Calculated properties

Q: What does DFT (PBEsol) give for BiSi2NbO8 in I-4m2, tetragonal (uniaxial [001] strain of +2.25%, laterally clamped)?
A: The hole mass (harmonic mean over directions) is 0.528 m_e, the energy relative to the unstrained cell is 7.695 meV/atom and the uniaxial stress, positive in tension is 9.102 GPa.

Q: What does PET-OMAD-S (machine-learned potential) give for cubic SrSnO3 in Pm-3m (remark: without LO-TO splitting)?
A: The top optical phonon is 690 cm-1.